- Pt2Al3 (space group P-3m1), free-standing 0.76 nm diameter [2-1-10] nanowire, 12 atoms per repeat, as Al7Pt5: RPBE on rescaled r2SCAN geometries (remark: this method missed its lab check on elements' work functions) work function Φ 4.27 eV
- hexagonal TaSi2 (space group P6222), free-standing 1 nm diameter [0001] nanowire, Ta12Si24 per period, 36 atoms in total: PBEsol on rescaled r2SCAN geometries (remark: this method missed its lab check on elements' work functions; partly reconstructed from the ideal cut) work function Φ 4.53 eV
- CO(ads) on Rh(100), simulation cell of 1.16 nm² in the surface plane: rev-vdW-DF2 (remark: a forced packing, past saturation) work function Φ at 15.5 nm⁻² 7.06 eV, Bader net charge per adsorbed species (mean) at 15.5/nm² -0.13 e
- Co (space group Fm-3m), free-standing 0.83 nm diameter [111] nanowire, 31 atoms per repeat: DFT (PBEsol) (remark: this method missed its lab check on elements' work functions) work function Φ 4.26 eV
- MeCp* layer on Ir(100), simulation cell of 1.19 nm² in the surface plane: rev-vdW-DF2 (remark: a forced packing, past saturation) work function Φ at 4.2 nm⁻² 3.78 eV, Bader net charge per adsorbed species (mean) at 4.2/nm² -0.26 e
- tetragonal MoSi2 (space group I4/mmm), free-standing 2.94 nm thick (110) film, 13 layers of atoms, upper face decorated with ordered fluorine adatoms at an areal density of 5.6 nm⁻²: RPBE on rescaled r2SCAN geometries (remark: this method missed its lab check on elements' work functions) WF (avg. of top and bottom faces) 4.75 eV
- initially bare Pd(111), after adsorbing 11.4 Cl per nm², 0.79 nm² cell: RPBE//r2SCAN+rVV10 (remark: a rebuilt layer, which a real surface needn't reach; its electronic state is in doubt; r2SCAN+rVV10 missed its lab check on level shifts; r2SCAN+rVV10's magnetism here may be an artefact) WF 5.71 eV, ΔΦ relative to the unmodified surface 0.68 eV
- hexagonal Ti (space group P63/mmc), free-standing 1.27 nm thick (10-10) film, slab of 10 atomic layers cleaved to leave Ti 0.85 Å above the underlying plane on each face: DFT (r2SCAN) (remark: this method missed its lab check on elements' work functions; magnetic here, unlike the bulk, perhaps spuriously) work function Φ 4.12 eV
- rearranged bare C54-TiSi2(001) carrying 7.7 adsorbed N per nm², lateral cell area of 1.57 nm²: r2SCAN+rVV10 (remark: a rebuilt layer, which a real surface needn't reach) WF 4.67 eV, ΔΦ relative to the unmodified surface 0.17 eV
- CoSi (space group P213), free-standing 1.77 nm thick (111) film, 28 atomic layers, unlike faces with the top one Co-terminated and cut 0.71 Å above the next Si layer: DFT (r2SCAN) (remark: this method missed its lab check on elements' work functions; magnetic here, unlike the bulk, perhaps spuriously) WF (avg. of top and bottom faces) 4.87 eV
- initially bare Al(100), after adsorbing 0.8 N per nm², 1.27 nm² cell: rev-vdW-DF2//r2SCAN+rVV10 (remark: a rebuilt layer, which a real surface needn't reach; r2SCAN+rVV10 missed its lab check on level shifts) WF 4.42 eV, ΔΦ relative to the unmodified surface -0.02 eV
- orthorhombic NiSi (space group Pnma), free-standing 1.11 nm thick (001) film, 16 atomic planes, both surfaces ending in Si 0.59 Å above the adjacent Ni plane as cut, ordered N overlayer adsorbed on the upper surface at a coverage of 5.9 atoms nm⁻²: PBEsol on rescaled r2SCAN geometries (remark: this method missed its lab check on elements' work functions) WF (avg. of top and bottom faces) 4.69 eV
- hexagonal WC (space group P-6m2), free-standing 0.43 nm diameter [0001] nanowire, W2C2 per period, 4 atoms in total: RPBE on rescaled r2SCAN geometries (remark: this method missed its lab check on elements' work functions; partly reconstructed from the ideal cut) work function Φ 4.67 eV
- hexagonal IrAl3 (space group P63/mmc), free-standing 1.49 nm thick (11-20) film, 7-layer slab: DFT (r2SCAN) (remark: this method missed its lab check on elements' work functions) work function Φ 4.58 eV
- tetragonal TaP (space group I41md), free-standing 1.14 nm thick (001) film, asymmetric slab of 8 atomic layers, ordered F adlayer (9 atoms/nm²) on the Ta-terminated top surface: DFT (r2SCAN) (remark: this method missed its lab check on elements' work functions) WF (avg. of top and bottom faces) 5.57 eV
- initially bare ZrN(100), after replacing 1.2 N per nm² by 3 F each, 0.84 nm² cell: r2SCAN+rVV10 WF 3.55 eV, ΔΦ relative to the unmodified surface 1.26 eV
- cubic Ag (space group Fm-3m), free-standing 1.19 nm thick (111) film, 5 layers of atoms, upper face decorated with ordered nitrogen adatoms at an areal density of 6.9 nm⁻²: DFT (r2SCAN) (remark: this method missed its lab check on elements' work functions; magnetic here, unlike the bulk, perhaps spuriously; the adsorbed layer is unstable against desorbing as molecules) WF (avg. of top and bottom faces) 5.29 eV
- adlayer of NiCp on Al-terminated Ni2Al3(10-11), simulation cell of 1.93 nm² in the surface plane: rev-vdW-DF2 (remark: lies above a mixture of thinner and denser layers in rev-vdW-DF2) work function Φ at 4.1 nm⁻² 4.06 eV, Bader net charge per adsorbed species (mean) at 4.1/nm² -1.60 e
- TaN (space group Fm-3m), free-standing 2.2 nm thick (100) film, 10 atomic layers: DFT (r2SCAN) (remark: this method missed its lab check on elements' work functions) work function Φ 3.05 eV
- Ni (space group Fm-3m), free-standing 1.21 nm thick (100) film, 7 atomic layers: RPBE on rescaled PBEsol geometries (remark: this method missed its lab check on elements' work functions) work function Φ 4.71 eV
- cubic AlSc (space group Pm-3m), free-standing 1.19 nm thick (110) film, 5-layer slab: RPBE on rescaled r2SCAN geometries (remark: this method missed its lab check on elements' work functions) work function Φ 3.61 eV
- orthorhombic PdSi (space group Pnma), free-standing 0.47 nm diameter [010] nanowire, Pd2Si2 per period, 4 atoms in total: DFT (r2SCAN) (remark: this method missed its lab check on elements' work functions; counted from a Fermi level inside its gap) work function Φ 4.62 eV
- Pt(111) bearing an acac adlayer, 1.69 nm² cell, acac: acetylacetonate: rev-vdW-DF2 work function Φ at 4.1 nm⁻² 4.93 eV, Bader net charge per adsorbed species (mean) at 4.1/nm² -0.30 e, work function Φ at 5.3 nm⁻² 5.34 eV, Bader net charge per adsorbed species (mean) at 5.3/nm² -0.28 e
- tetragonal ZrAl3 (space group I4/mmm), free-standing 0.81 nm diameter [100] nanowire, D0₂₃-type, 12 atoms per period along the axis, Al9Zr3: PBEsol on rescaled r2SCAN geometries (remark: this method missed its lab check on elements' work functions) work function Φ 3.89 eV
- TaAs (space group I41md), free-standing 1.62 nm diameter [110] nanowire, 58 atoms per repeat, as Ta29As29: DFT (r2SCAN) (remark: this method missed its lab check on elements' work functions; partly reconstructed from the ideal cut; a lower structure may have been missed) work function Φ 4.53 eV
- adlayer of dmap on Al/Cu-terminated η2-CuAl(001) (axes b < c < a), 1.48 nm² cell, dmap: 1-dimethylamino-2-propoxide: rev-vdW-DF2 work function Φ at 0.7 nm⁻² 3.47 eV, Bader net charge per adsorbed species (mean) at 0.7/nm² -0.97 e, work function Φ at 1.4 nm⁻² 3.06 eV, Bader net charge per adsorbed species (mean) at 1.4/nm² -0.99 e, work function Φ at 2.0 nm⁻² 2.76 eV, Bader net charge per adsorbed species (mean) at 2.0/nm² -0.97 e
- cubic AlPt (space group P213), free-standing 3.1 nm thick (110) film, atomic layers: 54, termination: Al on both faces, as-cut spacing to next Al/Pt layer: 0.65 Å: PBEsol on rescaled r2SCAN geometries (remark: this method missed its lab check on elements' work functions) work function Φ 4.69 eV
- Al(CH3) adsorbed on Al/Ru-terminated RuAl(110), simulation cell of 1.01 nm² in the surface plane: rev-vdW-DF2 work function Φ at 1.0 nm⁻² 4.72 eV, Bader net charge per adsorbed species (mean) at 1.0/nm² 1.04 e, work function Φ at 6.9 nm⁻² 4.61 eV, Bader net charge per adsorbed species (mean) at 6.9/nm² 1.06 e, work function Φ at 7.9 nm⁻² 4.64 eV, Bader net charge per adsorbed species (mean) at 7.9/nm² 1.08 e
- tetragonal Al3Ru2 (space group I4/mmm), free-standing 1.26 nm thick (101) film, 21-layer slab, Al-terminated on both sides, outermost Al–Al interlayer spacing 0.58 Å before relaxation: PBEsol on rescaled r2SCAN geometries (remark: this method missed its lab check on elements' work functions) work function Φ 4.02 eV
- cubic AlNb3 (space group Pm-3n), free-standing 0.63 nm diameter [111] nanowire, Al4Nb12 per period, 16 atoms in total: RPBE on rescaled r2SCAN geometries (remark: this method missed its lab check on elements' work functions; partly reconstructed from the ideal cut; counted from a Fermi level inside its gap) work function Φ 3.49 eV
- Br-covered Nb(110) at a coverage of 3.3 Br atoms/nm², starting from the clean surface, lateral cell area of 0.92 nm²: rev-vdW-DF2//r2SCAN+rVV10 (remark: r2SCAN+rVV10 missed its lab check on level shifts) WF 4.35 eV, ΔΦ relative to the unmodified surface -0.37 eV
- initially bare Ta(110), after adsorbing 6.5 Cl per nm², 0.92 nm² cell: rev-vdW-DF2//r2SCAN+rVV10 (remark: r2SCAN+rVV10 missed its lab check on level shifts) WF 4.24 eV, ΔΦ relative to the unmodified surface -0.69 eV